Simulation summary

We ran LDA on Ni2SnTe2 in P6_3/mmc and found that its volume per atom is 19.9 Å^3/atom.

We ran SevenNet-l3i5 (machine-learned potential) on ScCo2(10-10) in P6_3/mmc (8.2 Å film) and found that its E_surf is 1.54 J/m^2.